AgFeC2O6 (R-3) (-1% uniaxial strain along [0001]) was studied in PBE (remark: not the ground state), where its magnetic moment equals 0.5 μB/atom. Within PET-OMat-S (machine-learned potential), ordered HgS0.5Se0.5 (R3m) (constrained to the Cd2SSe lattice) (remark: without LO-TO splitting) is found to have a highest phonon wavenumber at q = 0 (without LO–TO splitting) of 239 cm-1. Mn2IrCo (C2/m) (+3% biaxial strain in the (001) plane, other dimensions held) was studied in PBEsol (remark: not the ground state), where its density of states within about 0.2 eV of the Fermi energy equals 1.443 states/eV per atom, its ⟨vF⟩ equals 2.803 10⁵ m/s, its spin polarization near EF equals 13.82 %, its largest on-site spin moment equals 1.176 Bohr magnetons, its strain energy Es equals 37.19 meV/atom and its ⟨σ∥⟩ (tension positive) equals 16.35 GPa. Within GW (G₀W₀@PBE), orthorhombic tridymite (SiO2) (C2221) is found to have a computed band gap of 8.6 eV. Measurements on SiO2 (phase not stated) find a band gap of 9.0 eV (indirect). Within PBEsol, In3AlP4 (R3m) (+2% biaxial strain in the (0001) plane) (remark: without LO-TO splitting) is found to have a highest phonon wavenumber at q = 0 (without LO–TO splitting) of 424 cm-1. ruthenium cobalt iridium silicide (Ru2CoIrSi8) (R3m) (at p = 6 GPa) was studied in PET-MAD-S 1.6 (machine-learned potential), where its volume equals 14 A^3/atom. Within PBEsol, ordered AlP0.6As0.4 (R3m) is found to have a computed direct gap Eg,dir of 2.233 eV. ordered Ta1.5Nb0.5TiC3 (Pm) (+2.25% biaxial strain parallel to (001)) was studied in PBE, where its unit cell dimension a equals 5.551 angstrom, its b equals 3.211 angstrom, its c equals 7.576 angstrom, its calculated density equals 9.881 g cm⁻³, its average nearest-neighbour interatomic distance equals 2.214 angstrom and its shortest center-to-vertex distance in the Nb coordination polyhedron equals 2.213 angstrom.